When the point defect Lu_La in hexagonal Co2La (P6/mmm) (substitution level 1/8) is calculated with optPBE-vdW, the electronic DOS in a window of about ±0.4 eV centered on the Fermi energy is 1.065 states/eV per atom, the degree of spin polarisation around EF is -48.36 %, the net μ_spin per cell is 10.02 μ_B and the max. atomic spin moment ms is 0.746 μ_B.
We ran HSE12s on a (010)-oriented film of Pt2MoSi2Ge (about 9 Å thick, orientation given in the ordered crystal's axes, with vanadium in place of the outermost silicon) and found that its electronic DOS in a window of about ±0.2 eV centered on the Fermi energy is 0.471 states/eV per atom.
When the point defect Pb_In (site 2 of 2) in rhombohedral Al2In2BAs5 (R3m) (substitution level 1/8) is calculated with MACE-MPA-0 (machine-learned potential), the energy of substitution is 1.0 eV.
We ran DFT-PBEsol on the (010) surface of CdZnSeTe (Cc) (12.9 Å film) and found that its VBM depth below vacuum is 5.4 eV.
We ran DFT-HSE06 on monoclinic GaInMg5Ca (C2/c) and found that its average volume per atom is 24 Å3/atom.
When Sn4Ge2STe5 (P3m1) is calculated with TASK, the calculated maximum gap around the Fermi energy is 0.589 eV and the calculated electronic gap between occupied and empty levels is 0.589 eV.
When orthorhombic AlW2Ta (Immm) is calculated with DFT-r2SCAN, the average volume per atom is 16 Å3/atom.
When Hf substituting for Pd in B2 PdAl (Pm-3m) (12.5% Hf) is calculated with BEEF-vdW, the electronic DOS in a window of about ±0.4 eV centered on the Fermi energy is 0.331 states/eV per atom.
We ran DFT (LDA) on the point defect Co_Pd (4-fold site) in trigonal palladium silicide (P31m) (substitution level 1/18) (remark: doubtful: it includes the strain energy of another functional's geometry) and found that its energy of substitution is 0.6 eV.
We ran MACE-MPA-0 (machine-learned potential) on orthorhombic Ir2HfY (Immm) (remark: doubtful) and found that its vL (polycrystal) is 3.825 km s⁻¹, its polycrystalline shear wave velocity is 1.484 km s⁻¹ and its θD from elastic constants is 187.6 K.
We ran TM on the point defect Bi_P in hexagonal WPdP2 (P6_3/mmc) (substitution level 1/16) and found that its electronic DOS in a window of about ±0.4 eV centered on the Fermi energy is 0.324 states/eV per atom.
When a neutral As vacancy (3-fold site) in As3Se2 (R-3m) (35-atom cell) is calculated with HSE06+D3(BJ), the electronic DOS in a window of about ±0.4 eV centered on the Fermi energy is 0.300 states/eV per atom.